When Zr4MoAl3 (I4/mmm, No. 139) is calculated with PBEsol (remark: doubtful: it relaxed to a cell whose proportions differ from the given one's by over 8%), the bulk modulus B is 122 GPa.
We ran r2SCAN on ordered Sn0.5Si0.125Ge0.375 (Cm, No. 8) and found that its minimum first-shell distance around Sn is 2.613 Å and its longest Sn–neighbour distance in the first coordination sphere is 2.847 Å.
When Ni4In5Sn3 (P-43m) is calculated with OFR2, the formation energy from the elements is -0.22 eV/atom.
We ran r²SCAN+D3(BJ)-ATM on Li2MgBr4 (Cmmm, No. 65) and found that its formation energy from the elements is -1.90 eV/atom.
When ordered Cd0.6Mg0.4Se (R3m, No. 160) (shear strain of +1.2% between the [1-100] and [11-20] directions) is calculated with HSE06, the average nearest-neighbor distance is 2.614 Å, the minimum first-shell distance around Mg is 2.576 Å and the longest Mg–neighbour distance in the first coordination sphere is 2.609 Å.
When V3S2Se4 (P-3m1, No. 164) (fixed Sn3S2Se4 cell) is calculated with r²SCAN+D3(BJ) (remark: without LO-TO splitting), the highest optical phonon frequency at Γ is 241 cm-1.
We ran PBEsol on Li2MnSnSe4 (I-4, No. 82) (under biaxial strain of +3% in the (001) plane) and found that its net magnetization is 0.00 μB/atom.
When Ta2VN3 (Cm, No. 8) (fixed Ta2NbN3 cell) is calculated with PBEsol+DMFT, the calculated band gap is 0.00 eV.
When MoPdNi4 (F-43m, No. 216) is calculated with PBEsol, the Poisson's ratio (Voigt–Reuss–Hill average) is 0.298, the polycrystalline longitudinal sound velocity is 6.298 km/s, the polycrystalline shear wave velocity is 3.377 km/s and the Debye characteristic temperature from elastic data is 494.8 K.
When ordered Sn0.5Ge0.25Si0.25 (P-4m2, No. 115) (under biaxial strain of -1.5% in the (001) plane) is calculated with PET-OMAD-S (machine-learned potential), the V/N is 27.3 Å³ per atom.
When Mg3Te2S (Cc, No. 9) (0.5 GPa) is calculated with PBEsol, the V/N is 28.9 Å³ per atom.
When YSbO3 (R3m, No. 160) is calculated with LDA, the m_e* is 0.70 m0.
We ran PET-OMat-S+D3(BJ) (machine-learned potential) on AsCl2Br (P1, No. 1) (6 GPa) and found that its V/N is 22.8 Å³ per atom.
In experiments on ZnI2 (P-3m1), the formation enthalpy is -208 kJ/mol, or -0.719 eV/atom (CdI2 type). When ZnI2 (P-3m1, No. 164) is calculated with r²SCAN+rVV10, the formation energy from the elements is -0.85 eV/atom.
We ran PET-OMat-S (machine-learned potential) on InGa3AsSb3 (R3m, No. 160) and found that its single-crystal elastic constant C44 is 22.04 GPa, its Poisson's ratio (Voigt–Reuss–Hill average) is 0.265, its H_V (empirical estimate) is 3.624 GPa, its polycrystalline longitudinal sound velocity is 3.775 km/s, its polycrystalline shear wave velocity is 2.134 km/s and its Debye characteristic temperature from elastic data is 227.2 K.
We ran GFN1-xTB (tight binding) on SnGe3 (R3m) (+1% biaxial strain in the (0001) plane) and found that its strain energy is 1.856 meV per atom and its mean in-plane stress σ_∥ (positive = tensile) is 1.125 GPa.